CuPt5 (space group #38); vdW-DF2; calculated energy gap 0.0 eV
SnZnAs2 (space group #25); r²SCAN0; calculated energy gap 1.4 eV; vs measured: SnZnAs2 (high-temperature): band gap = 0.7 eV (298 K, approximate)
AsS (space group P63mc); PBEsol+D3; calculated energy gap 0.0 eV; vs measured: AsS (realgar, P21/c): band gap = 2.5 eV
FePt2Ni (space group Pmmm); rVV10; calculated energy gap 0.0 eV
AuSi4Sb2 (space group #12), +2% biaxial strain in the (001) plane, other dimensions held; PBEsol; calculated energy gap 0.0 eV
In3Ga2As3Sb2 (space group Imm2), +3% uniaxial strain along [010]; HSEsol; calculated energy gap 0.0 eV
K2Li2SrP2 (space group R-3m), -3% biaxial strain in the (0001) plane, other dimensions held; HSE06; calculated energy gap 0.0 eV
ZnPd2Y (space group #166); PBEsol; calculated energy gap 0.0 eV